DFT results

[DFT (r2SCAN)] Au1 La5 Zn2 (space group I4/mcm): plasma frequency = 1.49 eV, root-mean-square Fermi velocity = 1.49 ×10⁵ m/s, bulk resistivity × electron mean free path = 36.7 ×10⁻¹⁶ Ω m², minimum plasma frequency = 1.35 eV, maximum plasma frequency = 1.56 eV, ρ0λ along the best axis = 33.7 ×10⁻¹⁶ Ω m²
[DFT (r2SCAN)] In1 Ir1 O6 Pd1 (space group P-31c): plasma frequency = 0.41 eV, root-mean-square Fermi velocity = 0.59 ×10⁵ m/s, bulk resistivity × electron mean free path = 209 ×10⁻¹⁶ Ω m², minimum plasma frequency = 0.10 eV, maximum plasma frequency = 0.49 eV, ρ0λ along the best axis = 146 ×10⁻¹⁶ Ω m²
[DFT (r2SCAN)] Al1 Au2 Ga1 La1 (space group I-4m2): plasma frequency = 5.17 eV, root-mean-square Fermi velocity = 6.96 ×10⁵ m/s, bulk resistivity × electron mean free path = 13.7 ×10⁻¹⁶ Ω m², minimum plasma frequency = 4.07 eV, maximum plasma frequency = 5.64 eV, ρ0λ along the best axis = 11.6 ×10⁻¹⁶ Ω m²
[DFT (r2SCAN)] Au1 Ca2 Zn2 (space group C2/m): plasma frequency = 3.75 eV, root-mean-square Fermi velocity = 4.87 ×10⁵ m/s, bulk resistivity × electron mean free path = 18.7 ×10⁻¹⁶ Ω m², minimum plasma frequency = 2.65 eV, maximum plasma frequency = 4.68 eV, ρ0λ along the best axis = 12.4 ×10⁻¹⁶ Ω m²
[DFT (r2SCAN)] B1 La1 Ni1 Rh2 (space group P4/mmm): plasma frequency = 2.89 eV, root-mean-square Fermi velocity = 5.97 ×10⁵ m/s, bulk resistivity × electron mean free path = 39.1 ×10⁻¹⁶ Ω m², minimum plasma frequency = 2.26 eV, maximum plasma frequency = 3.15 eV, ρ0λ along the best axis = 33.4 ×10⁻¹⁶ Ω m²
[DFT (r2SCAN)] Au2 Ba2 Pt1 (space group C2/m): plasma frequency = 2.76 eV, root-mean-square Fermi velocity = 4.75 ×10⁵ m/s, bulk resistivity × electron mean free path = 32.3 ×10⁻¹⁶ Ω m², minimum plasma frequency = 2.34 eV, maximum plasma frequency = 3.34 eV, ρ0λ along the best axis = 22.7 ×10⁻¹⁶ Ω m²
[DFT (r2SCAN)] Au2 Pd3 Pt4 (space group P3m1): plasma frequency = 6.27 eV, root-mean-square Fermi velocity = 4.64 ×10⁵ m/s, bulk resistivity × electron mean free path = 6.87 ×10⁻¹⁶ Ω m², minimum plasma frequency = 4.68 eV, maximum plasma frequency = 6.93 eV, ρ0λ along the best axis = 5.38 ×10⁻¹⁶ Ω m²
[DFT (r2SCAN)] Mg3 Sb1 (space group I4/mmm): plasma frequency = 5.07 eV, root-mean-square Fermi velocity = 8.43 ×10⁵ m/s, bulk resistivity × electron mean free path = 17.0 ×10⁻¹⁶ Ω m², minimum plasma frequency = 5.04 eV, maximum plasma frequency = 5.08 eV, ρ0λ along the best axis = 16.9 ×10⁻¹⁶ Ω m²
[DFT (r2SCAN)] Ga2 Sr3 Zn4 (space group C2/m): plasma frequency = 3.48 eV, root-mean-square Fermi velocity = 4.84 ×10⁵ m/s, bulk resistivity × electron mean free path = 21.5 ×10⁻¹⁶ Ω m², minimum plasma frequency = 2.60 eV, maximum plasma frequency = 4.27 eV, ρ0λ along the best axis = 15.9 ×10⁻¹⁶ Ω m²
[r2SCAN+rVV10] Sb1 Te1 (space group Imm2): plasma frequency = 0.69 eV, root-mean-square Fermi velocity = 4.64 ×10⁵ m/s, bulk resistivity × electron mean free path = 519 ×10⁻¹⁶ Ω m², minimum plasma frequency = 0.17 eV, maximum plasma frequency = 0.88 eV, ρ0λ along the best axis = 326 ×10⁻¹⁶ Ω m²
[DFT (r2SCAN)] Ca1 Zn3 (space group R-3m): plasma frequency = 5.24 eV, root-mean-square Fermi velocity = 7.19 ×10⁵ m/s, bulk resistivity × electron mean free path = 13.8 ×10⁻¹⁶ Ω m², minimum plasma frequency = 5.01 eV, maximum plasma frequency = 5.36 eV, ρ0λ along the best axis = 13.4 ×10⁻¹⁶ Ω m²
[DFT (r2SCAN)] Ge1 S5 Sc5 (space group C2/m): plasma frequency = 2.89 eV, root-mean-square Fermi velocity = 5.46 ×10⁵ m/s, bulk resistivity × electron mean free path = 32.8 ×10⁻¹⁶ Ω m², minimum plasma frequency = 2.68 eV, maximum plasma frequency = 3.20 eV, ρ0λ along the best axis = 27.1 ×10⁻¹⁶ Ω m²